Computed values

1. Ge<sub>5</sub>Si (C2): DFT-HSE06 theoretical largest energy gap near the Fermi level 1.114 eV, theoretical HOMO-LUMO gap 1.114 eV
2. InGeO<sub>3</sub> (P-31m), As at the Ge position (As<sub>Ge</sub>), sublattice concentration 1/6: vdW-DF3-opt2 energy of substitution 1.89 eV
3. RbLiPdF<sub>6</sub> (P312), (11-20) slab, slab thickness = 10.5 Å: WC conduction band minimum below the vacuum level 7.29 eV
4. RuS, sheet: DFT-HSE06 electronic density of states near the Fermi level (within about 0.4 eV) 0.202 states/eV per atom